Simulation summary

Formula & Space group & Theory & Width of hyperbolic range [eV] & Mean interband ε2 from 800 to 2500 nm \\
\hline
In$_{2}$RhBa$_{2}$ & #12 & DFT (r2SCAN) & 0.00 & 30 \\
Pt$_{4}$Sr$_{3}$As$_{4}$ & #47 & DFT (r2SCAN) & 0.00 & 24 \\
LaAgZn & Pnma & DFT (r2SCAN) & 0.00 & 51 \\
Bi$_{2}$AgRh$_{2}$Mg$_{5}$ & #127 & DFT (r2SCAN) & 0.00 & 54 \\
Ir$_{7}$Y$_{2}$ & #166 & DFT (r2SCAN) & 0.00 & 65 \\
GaAuY & #62 & DFT (r2SCAN) & 0.00 & 26 \\
ZnMg$_{6}$Ca$_{2}$ & #12 & DFT (r2SCAN) & 0.00 & 55 \\
CuZn2Ga8 & C2/m & DFT (r2SCAN) & 0.00 & 81 \\
Al$_{6}$Zn$_{2}$Mg & #12 & DFT (r2SCAN) & 0.00 & 61 \\
In$_{2}$Au$_{5}$Ge & #1 & DFT (r2SCAN) & 0.00 & 78 \\
GaZn$_{2}$PdCa & #44 & DFT (r2SCAN) & 0.00 & 36 \\
InCo$_{2}$La$_{6}$ & #12 & DFT (r2SCAN) & 0.00 & 45 \\
AlAu$_{4}$Ca$_{2}$Si$_{3}$ & #115 & DFT (r2SCAN) & 0.00 & 21 \\
MgYLa & #63 & DFT (r2SCAN) & 0.00 & 44 \\
AuPd$_{2}$Mg$_{3}$ & #123 & DFT (r2SCAN) & 0.00 & 22 \\
Ga$_{4}$ZnSr$_{2}$Ge$_{3}$ & #115 & DFT (r2SCAN) & 0.26 & 31 \\